Computed values

formula & system & functional & remark & thermodynamic transition level ε(+4/+2) relative to the valence band maximum of amorphous In$_{2}$O$_{3}$ [eV] \\
\hline
Ti_In with added H near the a-HfO$_{2}$/a-In$_{2}$O$_{3}$ interface & 3.0 Å deep in a-In$_{2}$O$_{3}$, measured from interface 1 & HISS & one site in one model; the same calculation in HSE06 missed its lab check & 1.73 \\